- PH5F4 (Cm): r²SCAN+D4 calculated smallest direct band-gap energy E_g,dir 8.22 eV